First-principles data

[LDA+U] NbAu2 (space group P6/mmm), at 3 GPa (remark: doubtful): average vF = 6.446 10⁵ m/s
[DFT-PBE] gold (space group Im3̄m, No. 229): average vF = 13.80 10⁵ m/s, C11 = 128.4 GPa, C12 = 137.8 GPa, C44 = 55.01 GPa
[DFT-PBE] rock-salt tantalum mononitride: average vF = 9.836 10⁵ m/s
[PW91] ordered Hf₀.₅Ti₀.₅N (space group P6̄m2, No. 187) (remark: doubtful): average vF = 4.005 10⁵ m/s
[r2SCAN+D4] AgIn (space group P4/mmm, No. 123), +3.6% biaxial strain in the (001) plane (remark: doubtful): average vF = 11.72 10⁵ m/s, strain energy = 14.57 meV/atom
[PW91] hafnium mononitride (space group P6₃/mmc, No. 194), +3.6% uniaxial strain along [0001], other dimensions held (remark: doubtful): average vF = 5.021 10⁵ m/s
[WC] Ag₃In (space group Pm3̄m, No. 221), on the lattice of Cd3In (remark: doubtful): average vF = 11.01 10⁵ m/s
[optB88-vdW] CdFeOS (space group R3m), -1.5% uniaxial strain along [0001]: average vF = 1.740 10⁵ m/s, spin polarization near the Fermi level = -59.00 %, maximum site-projected spin moment = 3.347 μB